DFT results

A (100)-oriented surface of As4 Cd1 Ge1 In2 in I-42m, #121 (15.1 Å thin film) was studied in PBEsol, where its E_vac − E_F equals 4.01 eV. A (110)-cut slab of In2 Te1 (approximately 12 Å thick) was studied in PBEsol, where its E_vac − E_F equals 4.22 eV. Within LDA, a (10-10)-oriented surface of Mg2 Tl1 in P-62m, #189 (14.1 Å thin film) is found to have an E_vac − E_F of 4.01 eV. A (10-10)-cut slab of Pd1 Se2 Zr6 (ca. 13 Å thick, in the ordered crystal's own setting, outermost Zr sites occupied by Sn) was studied in PBEsol, where its E_vac − E_F equals 4.35 eV. The (010) surface of Ti2ZnGe3 in Amm2 (3.7 Å film) was studied in PBEsol, where its E_vac − E_F equals 4.44 eV. A (010)-oriented surface of Ba2 Ca1 Nb1 O6 in C2/m, #12 (5.9 Å thin film) was studied in PBEsol, where its E_vac − E_F equals 5.09 eV. Within r²SCAN, a (10-10)-oriented surface of Pd5 Zn1 in P-62m, #189 (16.3 Å thin film) is found to have an E_vac − E_F of 4.67 eV. A (110)-oriented surface of Pd2 Rh1 V2 in I4/mmm, #139 (5.7 Å thin film) was studied in r²SCAN+SOC, where its E_vac − E_F equals 4.66 eV.